First-principles data

* Cu2CdSiSe2S2 in Fmm2, orthorhombic: r2SCAN meta-GGA maximum polar LO phonon wavenumber 489 1/cm
* BaCrF4 in I4/mcm, tetragonal: r²SCAN+U and HSE06 maximum polar LO phonon wavenumber 565 1/cm
* BiSe2 in C2/m, monoclinic: r²SCAN and r²SCAN+rVV10 maximum polar LO phonon wavenumber 193 1/cm
* K2PbCu(NO2)6 in Fmmm, orthorhombic: r²SCAN and HSE06 maximum polar LO phonon wavenumber 1396 1/cm
* TiGeO4 in I-4m2, tetragonal: r2SCAN meta-GGA maximum polar LO phonon wavenumber 846 1/cm
* SrCaMgSbAs in Cmc21, orthorhombic: r²SCAN and r²SCAN+rVV10 maximum polar LO phonon wavenumber 305 1/cm
* Be3Al2Si6O18 in P6/mcc: r2SCAN meta-GGA maximum polar LO phonon wavenumber 1296 1/cm
* ordered Sn0.8Ge0.2Te0.8Se0.2 in R3m, rhombohedral: r²SCAN and r²SCAN+rVV10 maximum polar LO phonon wavenumber 157 1/cm